With r²SCAN+rVV10, we obtain for magnesium pyrosulfate (P-1, triclinic) a D_calc of 2.55 g cm⁻³, an energy relative to competing phases of -62 meV per atom and an E_coh of 4.62 eV/atom.